Calculated properties

CaYCoRuSi₂ (#115) by r2SCAN => weighted surface energy of the Wulff shape 0.90 J/m2, percentage of total facet area from the dominant form in the equilibrium morphology 58 %, flatness of the equilibrium crystal habit 2.99, equilibrium crystal shape (ECS) elongation 1, degree of sphericity of the equilibrium crystal habit 0.76, nanoparticle formation energy (size 5 nm) -0.513 eV per atom
SrCaHf₂O₆ (#31) by the Bethe-Salpeter equation (on r2SCAN's bands) => S1 exciton binding energy (BSE) 0.552 eV, first bright exciton energy above S1 34 meV, offset above S1 of the lowest singlet exciton that is not optically dark 34 meV, total oscillator strength of the lowest bright exciton 1.00 per nm³, lowest bright exciton oscillator strength for optimally polarised light 3.0 per nm³, exciton singlet–triplet splitting 49.7 meV
HgBe₃Te₄ (#215), (100) surface plane by r2SCAN+rVV10 => surface energy 0.6 J/m2
Li₄Zn₂GaSbS₈ (#5) by r2SCAN+rVV10 => E_form -1.0 eV per atom
calcium thorium phosphate (CaTh(PO₄)₂) (#59) by r2SCAN => total magnetic moment per atom 0.0 μB per atom
PrRhS₃ (#62), U: 5, valence: 3 by r2SCAN+U, with Pr³⁺ and U = 5 eV => position of the highest occupied 4f level (r2SCAN+U) -4.3 eV, lowest-lying empty 4f level position calculated with r2SCAN + Hubbard U 1.7 eV
Sc₃Cu₅ (#123) by PBEsol => cell volume per atom 15 Å³ per atom
ordered TiGe₀.₅Si₀.₅ (#31), (120) surface plane by r2SCAN => electron work function 4.4 eV